| compound | system | theory | remark | result |
|---|---|---|---|---|
| H interstitial near the Al₂O₃–Ge(001) interface | 0.7 Å into the amorphous Al2O3 from interface 1, the upper (001) face of Ge against Al2O3, bonded to 1 O at charge +1, bonded to 1 O at charge -1 | DFT-HSE06 | one site in one model; includes a wider rearrangement of the stack; the H stays a proton, with its electrons on the stack's own atoms; its depth differs with its charge; this method missed its lab check | effective U for charge state 0 -2.99 eV |
| substitutional N on an O site near the amorphous Al₂O₃/amorphous InGaZnO₄ interface | site in the amorphous Al₂O₃ film, 5.2 Å off interface 2, CN = 3 (Al) | TASK | one site in one model; includes a wider rearrangement of the stack; not converged with the cell's size; the same calculation in HSE06 missed its lab check | effective U for charge state +1 -0.06 eV; effective U for charge state 0 0.65 eV |